Computed values

Calculations on W3NbS7Se (P3m1, #156) (at 4 GPa) with rev-vdW-DF2 yield a volumetric strain of -6.280 %.
With r2SCAN meta-GGA, we obtain for W2B (I4/mcm, #140) (at 9 GPa) a volumetric strain of -2.440 %.
With DFT (PBEsol), we obtain for Ge5SnS5Se (P3m1, #156) (at 1.5 GPa) a volumetric strain of -2.689 %.
With HSE06+D3, we obtain for SiBr4 (I-43m, #217) (at 0.5 GPa) (remark: doubtful: two programs disagree under rev-vdW-DF2) a volumetric strain of -11.19 %.
Calculations on Ag8Ta (I4/mmm, #139) (at 6 GPa) with r2SCAN meta-GGA yield a volumetric strain of -4.607 %.
Calculations on Fe2B (I4/mcm, #140) (at 4.5 GPa) with DFT (PBEsol) yield a volumetric strain of -1.798 %.
With HSE06 hybrid DFT, we obtain for FeGaAl (I4mm) (at 8 GPa) a volumetric strain of -4.321 %.
Calculations on Ni4Pt4Fe5 (I4/m, #87) (at 2 GPa) with DFT (PBEsol) yield a volumetric strain of -0.921 %.
With r2SCAN meta-GGA, we obtain for NiBaCl6 (R-3m, #166) (at 2 GPa) a volumetric strain of -6.130 %.
Calculations on AgCuTiF8 (P3m1, #156) (at 4 GPa) with r2SCAN meta-GGA yield a volumetric strain of -3.817 %.
Calculations on SO3 (P-421c, #114) (at 2 GPa) with r2SCAN+D3(BJ) yield a volumetric strain of -7.741 %.
With r2SCAN meta-GGA, we obtain for NiPdPt2Sc4 (R-3m, #166) (at 8 GPa) a volumetric strain of -5.113 %.
Calculations on Al2SSe2 (I41md) (at 1 GPa) with HSE06 hybrid DFT yield a volumetric strain of -3.231 %.
Calculations on COSe (R3m, #160) (at 2 GPa) with HSE06+D3 yield a volumetric strain of -20.90 %.
With DFT (PBEsol), we obtain for Mn2Ga5 (P4/mbm) (at 12 GPa) a volumetric strain of -7.807 %.
Calculations on GaCuSi2O6 (R3, #146) (at 20 GPa) with HSE06 hybrid DFT yield a volumetric strain of -7.330 %.
Calculations on SnBaO3 (R-3, #148) (at 15 GPa) with HSE06 hybrid DFT yield a volumetric strain of -11.60 %.
With r2SCAN meta-GGA, we obtain for ZnAg2IrSc4 (R-3m, #166) (at 4 GPa) a volumetric strain of -3.543 %.
Calculations on Mg2Y3 (P4/mmm) (at 6 GPa) with r2SCAN meta-GGA yield a volumetric strain of -11.27 %.
With r2SCAN meta-GGA, we obtain for BiIn4S3 (I4/mmm, #139) (at 3 GPa) a volumetric strain of -4.516 %.
Calculations on C6F8O4 (P-1, #2) (at 4.5 GPa) with rVV10 yield a volumetric strain of -16.58 %.
With HSE06+D3, we obtain for beta-InSe (P63/mmc, #194) (at 1 GPa) a volumetric strain of -4.322 %.
Calculations on CuBa2Si2O7 (P-421m, #113) (at 6 GPa) with HSE06 hybrid DFT yield a volumetric strain of -5.696 %.
Calculations on Pt2Ge3Se5 (R-3m, #166) (at 12 GPa) with r2SCAN meta-GGA yield a volumetric strain of -10.47 %.